First-principles data

With PBEsol, we obtain for Ge3As4 [Fd-3m] a density of states N(E) averaged over approximately E_F ± 0.4 eV of 0.565 states/eV per atom. With PBEsol, we obtain for HgMn2Te3 [I-4m2] (ferromagnetic (100) planes stacked antiferromagnetically) a volume per atom of 31.0 Å3/atom. Calculations on CuPt-ordered GaP0.5As0.5 [R3m] with PBEsol yield a formation energy per atom of -0.35 eV/atom. Calculations on copper monoxide [P63/mmc] (external pressure of 1 GPa) with PBE+D3(BJ) yield a lattice parameter along the a axis of 3.203 Å, a c-axis length of 16.59 Å, a volumetric mass density of 5.377 g/cm3, a ⟨d_NN⟩ of 1.850 Å, a shortest bond length from O to its first coordination sphere of 1.849 Å and a distance from O to its farthest first-shell neighbor of 1.850 Å. Experimentally, CuO (C2/c) at ambient pressure has a density of 6.4 g/cm³ (293 to 298 K).